Simulation summary

Calculations on SiO2 (P3121, trigonal) (α-quartz type, under purely uniaxial tensile stress along [10-10]) with RPBE yield a true stress σ at a tensile strain of 12.5% of 17.3 GPa, a true stress σ at a tensile strain of 15% of 21.4 GPa, a true stress σ at a tensile strain of 17.5% of 25.7 GPa, a true stress σ at a tensile strain of 20% of 30.0 GPa, a true stress σ at a tensile strain of 22.5% of 34.3 GPa and a true stress σ at a tensile strain of 25% of 38.4 GPa.
Calculations on TiN (Fm-3m, cubic) (pulled along [111] under a steady isostatic pressure of 8 GPa, otherwise free to deform, stress and strain zeroed after pressurization) with DFT (PBEsol) (remark: past the first instability in r2SCAN) yield a true stress σ at a tensile strain of 35% of 114.2 GPa, a true stress σ at a tensile strain of 37.5% of 117.2 GPa, a true stress σ at a tensile strain of 40% of 119.0 GPa, a true stress σ at a tensile strain of 42.5% of 119.3 GPa, a true stress σ at a tensile strain of 45% of 118.0 GPa and a true stress σ at a tensile strain of 47.5% of 115.1 GPa.
Calculations on ordered Ge-for-Si substitution (1 per 16 Si sites) in Si (Fd-3m, cubic) (charge-neutral Si15Ge cell with F-43m symmetry, under [111] uniaxial tensile stress, remaining stresses zero) with RPBE yield a true stress σ at a tensile strain of 1% of 1.69 GPa, a true stress σ at a tensile strain of 2.5% of 4.12 GPa, a true stress σ at a tensile strain of 5% of 7.89 GPa, a true stress σ at a tensile strain of 7.5% of 11.2 GPa, a true stress σ at a tensile strain of 10% of 14.0 GPa and a true stress σ at a tensile strain of 12.5% of 16.1 GPa.
Calculations on ordered S-for-N substitution (1 per 8 N sites) in AlN (P63mc, hexagonal) (WZ structure, P3m1 Al8N7S cell, charge state q = 0, tension ∥ [0001], other σ_ij = 0) with RPBE yield a true stress σ at a tensile strain of 12.5% of 24.2 GPa.
Calculations on TaN (P-6m2) (WC-type structure, in uniaxial strain normal to (11-20), lateral lattice held) with RPBE yield a true stress σ at a tensile strain of 1.2% of 6.97 GPa, a true stress σ at a tensile strain of 3% of 16.5 GPa, a true stress σ at a tensile strain of 6% of 30.1 GPa, a true stress σ at a tensile strain of 9% of 40.7 GPa, a true stress σ at a tensile strain of 12% of 48.9 GPa and a true stress σ at a tensile strain of 15% of 54.9 GPa.
Calculations on GaAs (F-43m, cubic) ([110] tensile deformation with full transverse and shear relaxation) with RPBE yield a true stress σ at a tensile strain of 15% of 9.34 GPa, a true stress σ at a tensile strain of 17.5% of 10.0 GPa, a true stress σ at a tensile strain of 20% of 10.5 GPa, a true stress σ at a tensile strain of 22.5% of 10.7 GPa, a true stress σ at a tensile strain of 25% of 10.9 GPa and a true stress σ at a tensile strain of 27.5% of 10.8 GPa.
Calculations on InP (F-43m, cubic) (uniaxial tension along [111] superimposed on a constant hydrostatic tensile stress of 2 GPa, other stress components relaxed, stress and strain relative to the hydrostatic state) with DFT (r2SCAN) yield a true stress σ at a tensile strain of 15% of 10.1 GPa, a true stress σ at a tensile strain of 16.2% of 9.93 GPa and a true stress σ at a tensile strain of 17.5% of 9.48 GPa.
Calculations on CoSi2 (Fm-3m, cubic) (C1 (fluorite) structure, pulled along [111] with a hydrostatic tensile preload held at 2 GPa, other stresses relaxed, stress and strain net of the preload) with RPBE yield a true stress σ at a tensile strain of 9.4% of 9.46 GPa, a true stress σ at a tensile strain of 10% of 9.80 GPa, a true stress σ at a tensile strain of 12.5% of 13.7 GPa, a true stress σ at a tensile strain of 15% of 17.6 GPa, a true stress σ at a tensile strain of 17.5% of 21.0 GPa and a true stress σ at a tensile strain of 20% of 23.7 GPa.
Calculations on AlRu (Pm-3m, cubic) (one-dimensional strain normal to (111), laterally clamped) with RPBE yield a true stress σ at a tensile strain of 1.2% of 4.01 GPa, a true stress σ at a tensile strain of 3% of 9.21 GPa, a true stress σ at a tensile strain of 6% of 16.0 GPa, a true stress σ at a tensile strain of 9% of 20.9 GPa, a true stress σ at a tensile strain of 12% of 24.3 GPa and a true stress σ at a tensile strain of 15% of 26.4 GPa.